We ran PET-MAD-S 1.6 (machine-learned potential) on Ba4MgSn (space group P4/mmm) and found that its volume is 48.8 Å3/atom. We ran r²SCAN on ordered In0.2Ga0.2Al0.6Sb (space group Cm) and found that its volume is 30.5 Å3/atom.